PBEsol+DMFT predicts that Al4Co6NiFe (space group Pmmm, #47) (1 + 1 superlattice) has a largest persistent d-electron local moment in the paramagnet of 2.529 μB and a largest unscreened (instantaneous) d-shell local moment of 2.760 μB. RS-DDH predicts that barium zinc oxide (space group R-3m, #166) has a median optical excitation energy of 10.59 eV. rMS-RPBEl gives Ti3Al (space group Pmmn) a calculated band-gap energy of 0.00 eV. In the lab, Ti3Al (P63/mmc) shows a band gap of 0 eV (metallic, no gap). PET-OMAD-S (machine-learned potential) gives YGe2 (space group P6/mmm, #191) a formation enthalpy of -0.59 eV atom⁻¹. r²SCAN predicts that CuNiNa2As2 (space group P-6m2, #187) has a bulk modulus B of 50 GPa. SOGGA predicts that HfZrRh2Pd2Ag2 (space group Pmmm) (1 + 1 superlattice) has a 589 nm reflectivity of 60.63 %, a n at 589 nm of 5.819, an extinction coefficient k at 589 nm of 3.553, a n at 193 nm of 1.209 and an extinction coefficient k at 193 nm of 2.016. r²SCAN gives Ti3Sb (space group Cmcm, #63) an average DOS within approximately ±0.4 eV of the Fermi level of 1.034 states/eV per atom. DFT-LDA gives Co4Mn2SiGe (space group P4/mmm, #123) (1 + 1 superlattice) a formation enthalpy of -0.33 eV atom⁻¹. r2SCAN-L predicts that GaCr4 (space group I4/m, #87) has a 589 nm reflectivity of 63.54 %, a n at 589 nm of 4.820, an extinction coefficient k at 589 nm of 4.360, a n at 193 nm of 1.538 and an extinction coefficient k at 193 nm of 2.316. GGA-PBEsol gives CsScTe2 (space group R-3m) an electron band mass of 0.51 m₀. r²SCAN predicts that PbPdY2 (space group P21/m, #11) has an a-axis lattice constant of 6.145 Å, a b-axis length of 4.427 Å, a c of 8.119 Å, a crystallographic density D_x of 7.899 g/cm³, a mean NN distance of 2.959 Å and a lattice parameter β (conventional cell) of 110.7 °. GGA-PBEsol predicts that In2CuAg (space group P-6m2, #187) has a formation enthalpy of 0.09 eV atom⁻¹.